DFT results

Formula & Space group & Theory & Calculated band gap E$_{g}$ [eV] \\
\hline
hexagonal FrNpS$_{2}$ & P6$_{3}$/mmc, No. 194 & HSE06 & 1.44 \\